{"formula": "cubic InP(110) on a cubic InAs(110) substrate", "xc": "r2SCAN+rVV10 with HSE06 band edges", "E_v(InP) - E_v(InAs) [eV]": -0.45}
{"formula": "orthorhombic CsS(011) on a tetragonal SrHBr(001) substrate", "xc": "r2SCAN+rVV10 with HSE06 band edges", "E_v(CsS) - E_v(SrHBr) [eV]": 3.65, "E_c(CsS) - E_c(SrHBr) [eV]": 1.58}
{"formula": "I-42d CdSnAs2(101) on I-42d CdSnP2(101), fit 3", "xc": "HSE06", "remark": "not checked against measurements", "E_v(CdSnAs₂) - E_v(CdSnP₂) [eV]": 0.44, "E_c(CdSnAs₂) - E_c(CdSnP₂) [eV]": -0.58}
{"formula": "orthorhombic SiSe₂(100) on an orthorhombic LaInO₃(110) substrate", "xc": "r2SCAN+rVV10 with HSE06 band edges", "E_v(SiSe₂) - E_v(LaInO₃) [eV]": 0.02, "E_c(SiSe₂) - E_c(LaInO₃) [eV]": -1.67}
{"formula": "Pnma SrCaSi(100) on P-3m1 Nd2O3(0001)", "xc": "r2SCAN+rVV10 with HSE06 band edges", "remark": "4f levels left out", "E_v(SrCaSi) - E_v(Nd₂O₃) [eV]": 3.64, "E_c(SrCaSi) - E_c(Nd₂O₃) [eV]": -0.79}
{"formula": "tetragonal CdSnAs₂(100) on a cubic GaSb(100) substrate, lattice match 2", "xc": "r2SCAN+rVV10", "remark": "not checked against measurements", "E_v(CdSnAs₂) - E_v(GaSb) [eV]": -0.49, "E_c(CdSnAs₂) - E_c(GaSb) [eV]": -0.78}
{"formula": "enargite Cu₃AsS₄(110) on a 4H SiC(101̄0) substrate", "xc": "r2SCAN+rVV10 with HSE06 band edges", "E_v(Cu₃AsS₄) - E_v(SiC) [eV]": 0.89, "E_c(Cu₃AsS₄) - E_c(SiC) [eV]": -1.28}
{"formula": "orthorhombic InVO₄(011) on a rhombohedral RbDyO₂(0001) substrate", "xc": "r2SCAN+rVV10 with HSE06 band edges", "remark": "4f levels left out", "E_v(InVO₄) - E_v(RbDyO₂) [eV]": -2.69, "E_c(InVO₄) - E_c(RbDyO₂) [eV]": -3.08}